DFT results

| crystal | system | functional | remark | result |
|---|---|---|---|---|
| free-standing HfO₂ slab (parent phase: polar orthorhombic Pca21, orientation: (111), cation layers: 5) | polarization along c, H₂O adsorbed on both sides, 2 per side per 45 Å² surface cell | r2SCAN+rVV10 | not checked against measurements; includes the effect of the field from its faces' net charge | excess energy per surface area (mean of both faces, relative to the crystal and free H2O at 0 K) 0.638 J/m²; energy relative to the bulk monoclinic (P21/c) phase and free H2O at 0 K 223.5 meV per cation |
| freestanding Hf₀.₅Zr₀.₅O₂ membrane with (001) faces and 2 cation layers, derived from the tetragonal P42/nmc polymorph | indices defined for lattice constants 3.6, 3.6, 5.2 Å, hafnium and zirconium occupying alternate planes, double-sided adsorption with 2 H₂O per side in a 26 Å² cell | HSE06 on r2SCAN+rVV10 geometries | not checked against measurements; the film left that phase as it relaxed, and what it became depends on the search | excess energy per surface area (mean of both faces, relative to the crystal and free H2O at 0 K) -0.075 J/m²; energy relative to the bulk monoclinic (P21/c) phase and free H2O at 0 K 64.4 meV per cation |
| free-standing ZrO₂ slab (parent phase: polar orthorhombic Pca21, orientation: (001), cation layers: 6) | polar axis c, with 1 × (O added as a peroxide) on each face per 27 Å² cell, faces named by its polarization as cut | PBEsol on r2SCAN+rVV10 geometries | not checked against measurements; the film left that phase as it relaxed, and what it became depends on the search | excess energy per surface area (mean of both faces, relative to the crystal and free O2 at 0 K) 1.406 J/m²; energy relative to the bulk monoclinic (P21/c) phase and free O2 at 0 K 442.6 meV per cation; vacuum level at the polarization's positive face minus that at its negative face -0.11 eV |